Calculated properties

Calculations on a slab model of the (110) surface of aluminium antimonide (thickness of about 9 Å, with substitution of the outermost Sb by As) with HSE06@PBE yield an EA of 3.8 eV. Calculations on tetragonal lanthanum oxide chloride(100) surface in P4/nmm, No. 129 (8.3 Å thin film) with DFT (PBE) yield an EA of 1.7 eV. Calculations on hafnium titanate(100) surface in C2/m, No. 12 (15.1 Å thin film) with rSCAN yield an EA of 3.7 eV. Calculations on wurtzite indium(III) antimonide(11-20) surface (4.6 Å thin film) with DFT (LDA) yield an EA of 3.8 eV. As measured, InSb (F-43m) has an electron affinity of 4.69 eV. With rev-vdW-DF2, we obtain for MnHgSeTe(11-20) surface in P3m1, No. 156 (8.8 Å thin film) (remark: not the ground state) an EA of 4.9 eV. Calculations on the (010) surface of SnGeSi in Cm (8.4 Å film, hydrogen-capped) with DFT (PBE) yield an EA of 3.5 eV. Calculations on a two-dimensional (2D) nanosheet of Al2TeSe in R3m, No. 160 (1-layer slab) with HSE06@PBE (remark: doubtful) yield an EA of 3.4 eV. With PW91, we obtain for Cs3BrI2(100) surface in Cmmm, No. 65 (12.6 Å thin film) an EA of 1.5 eV. With hybrid DFT (HSE06), we obtain for silver bismuth disulfide(11-20) surface in R-3m, No. 166 (8.3 Å thin film) an EA of 3.2 eV. Calculations on GeSi3(010) surface in Pmc2_1, No. 26 (hydrogen-terminated film, 6.7 Å thick) with DFT (r2SCAN) yield an EA of 3.5 eV. With DFT (r2SCAN), we obtain for SrAl2Si2(11-20) surface in P-3m1, No. 164 (12.5 Å thin film) an EA of 3.4 eV. Calculations on a two-dimensional (2D) nanosheet of Sn3S2Se4 with hybrid DFT (HSE06) (remark: doubtful) yield an EA of 5.1 eV.